Calculated properties

NbTaTi₂C₄ in Pmmm
functional: PET-OMAD-S (machine-learned potential)
remark: without LO-TO splitting
maximum zone-center phonon frequency (no LO-TO splitting): 707 cm-1